Compound; Symmetry; System; Theory; Remark; Result
α-aluminium fluoride; -; S dopant on a F site; HSE06; this charge state isn't settled; "distance between S and its nearest neighbor F in the +5 charge state 1.50 angstrom; S off-site displacement, q = +5 0.90 angstrom; distance between S and its nearest neighbor F in the +4 charge state 1.53 angstrom; S off-site displacement, q = +4 1.45 angstrom; distance between S and its nearest neighbor F in the +1 charge state 1.74 angstrom; S off-site displacement, q = +1 0.90 angstrom"
rutile magnesium fluoride; P4₂/mnm; S dopant on a F site; HSE06; -; "distance between S and its nearest neighbor F in the +2 charge state 1.64 angstrom; S off-site displacement, q = +2 1.24 angstrom; distance between S and its nearest neighbor F in the +1 charge state 1.74 angstrom; S off-site displacement, q = +1 0.31 angstrom; distance between S and its nearest neighbor Mg in the -1 charge state 2.26 angstrom; S off-site displacement, q = -1 0.65 angstrom"